Calculated properties

r2SCAN molecular dynamics predicts that a recoiling Mo atom in MoS2 (2H polytype, bonded to 6 S, 150-atom cell at 0 K, at r2SCAN+rVV10's lattice, kicked along [-0.32 1 -0.68 -0.47], 16° from pointing at a bonded neighbour, on a line that passes 0.7 Å from the S atom 2.3 Å ahead) has a farthest excursion of the struck atom (after a recoil of 24.8 eV) of 4.43 Å.

HSE06 on r2SCAN geometries gives an O atom (bonded to 2 In and 2 Zn; 3.29 Å from the defect) at an O vacancy holding one H (charge -1; as H on metal; the missing O was bonded to 2 In and 2 Zn; nearest metals Zn at 1.8 Å, In at 1.8 Å, Zn at 2.3 Å, In at 2.3 Å and Zn at 3.3 Å) in In-Zn-O in the amorphous phase (In:Zn at. ratio 2:1) (remark: such values missed their lab check; a learned potential made the glass; the structure isn't a minimum in HSE06; it may ionize in a larger cell; metals trap two of the electrons, and in HSE06 such forms are almost never as stable as charge +1; the sign means little, as η is near 1) a quadrupole coupling C_Q of ¹⁷O of 1.21 MHz.

PBEsol predicts that pristine fcc Cu (strained along the (55-1) normal at 0 K, transverse cell clamped, shear-free, in the smallest cell so no slip can occur) (remark: not checked against measurements) has an ideal tensile strength (the highest normal stress) of 23.0 GPa.

rev-vdW-DF2 predicts that the band of the in-plane vibration of H bonded to three Ru (mixed with the bend of NH bonded to three Ru; 2 modes per cell) at the reacting site after the step NH2* → NH* + H* (earlier: NH2 is adsorbed alone) on bare Ru(0001) (1.0 nm² cell) (remark: such values missed their lab check in r2SCAN+rVV10; the product may have lower forms) has a harmonic wavenumber (intensity-weighted mean) of 712 cm-1.

optB88-vdW on rev-vdW-DF2 geometries gives an ordered monolayer of the amine C6H7N (R-NH2 → RNH2*, R = phenyl) on pristine AlN(10-10) (3.24 molecules/nm², 1 per cell) (remark: not checked against measurements; protons moved, so the layer isn't quite the equation's product) a reaction energy per molecule (from the uncoated surface and the gas, negative if favourable) of -3.33 eV.

harmonic transition-state theory on r2SCAN+rVV10//rev-vdW-DF2 gives the reaction Ir(Me-amd)(CO)2* → Ir(CH3NC(CH3)NCH2)(CO)2* + H* on Ir(111) precovered with 6.2 CH3 per nm² (1.61 nm² cell, Me-amd: N,N'-dimethylacetamidinate) (remark: the same calculation in rev-vdW-DF2 missed its lab check on clean surfaces' barriers; may be too fast, as any rise to the separated fragments isn't counted) a log10 of the forward rate constant in s⁻¹ (200 °C) of 6.1, a log10 of the forward rate constant in s⁻¹ (300 °C) of 7.3, a log10 of the forward rate constant in s⁻¹ (400 °C) of 8.1 and a log10 of the reaction probability per collision from the gas (300 °C, if the layer doesn't block it) of 0.0.

binary-encounter-Bethe (BEB) theory on Hartree-Fock orbitals with an ωB97M-V threshold predicts that gaseous NMe (name: methylnitrogen) (remark: this method missed its lab check) has a peak total electron-impact ionization cross section of 4.55 Å².

r2SCAN predicts that Sn diffusion via vacancies in Hf [P6$_{3}$/mmc, hexagonal] (on the Hf sublattice, in a pair with one Hf vacancy) has a magnetic moment of Sn (in the lowest state) of 0 μB, a relaxation volume (in the lowest state) of -9.8 Å³ and a shortest Sn-Hf distance (in the lowest state) of 3.08 Å.

harmonic transition-state theory on rev-vdW-DF2 gives the reaction CH3OH* → CH2OH* + H* on Mo(321) precovered with 1.8 acac per nm² (1.67 nm² cell, acac: acetylacetonate) (remark: this method missed its lab check on clean surfaces' barriers; the layer has a lower arrangement that the search missed; any barrier to entering the layer is left out) a log10 of the reaction probability per collision from the gas (300 °C, if the layer doesn't block it) of -0.3.

RPBE//r2SCAN+rVV10 gives O-covered Ag(111) at a coverage of 20.8 O atoms/nm², starting from the clean surface (lateral cell area of 0.86 nm²) (remark: a rebuilt layer, which a real surface needn't reach; r2SCAN+rVV10 missed its lab check on level shifts; the slab may be too thin) a work function of 4.80 eV and a change in work function from the unmodified surface of 0.54 eV.

binary-encounter-Bethe (BEB) theory on Hartree-Fock orbitals with an ωB97M-V threshold predicts that gaseous CaH2 (name: calcium dihydride) (remark: this method missed its lab check) has a peak total electron-impact ionization cross section of 6.01 Å².

HSE06 (partly with r2SCAN force constants) + T-matrix and Boltzmann transport gives Sn$_{\mathrm{Ga}}$ in ZnInGaO$_{4}$ [R3m, rhombohedral] (ordered approximant, net defect charge +1 e, 1×10²⁶ defects/m³, e-ph scattering omitted) (remark: the same calculation in r2SCAN missed its lab check on dopants that give free carriers; the real, disordered material conducts heat much less well) a mean phonon-defect scattering rate from the mass change alone (1.5 THz) of 0.29 ns⁻¹.